When Li₂PdO₃ [C2/m] is calculated with r²SCAN, the lattice contribution to the thermal conductivity at 300 K, maximized over direction (Boltzmann equation, r2SCAN functional) is 7.51 W/(m K).
When sulvanite-type Cu₃VTe₄ is calculated with r2SCAN+rVV10, the lattice contribution to the thermal conductivity at 300 K, maximized over direction (Boltzmann equation, r2SCAN functional) is 6.78 W/(m K).
We ran r2SCAN+rVV10 on Cd₂AsBr [I4̄2d] and found that its lattice contribution to the thermal conductivity at 300 K, maximized over direction (Boltzmann equation, r2SCAN functional) is 0.71 W/(m K).
We ran r2SCAN+rVV10 on Ca4TeSe3 [R3m] and found that its lattice contribution to the thermal conductivity at 300 K, maximized over direction (Boltzmann equation, r2SCAN functional) is 2.85 W/(m K).